DFT results

Within r2SCAN, Fe2P3O10Cl (Pc) is found to have a formation enthalpy of -2.06 eV per atom.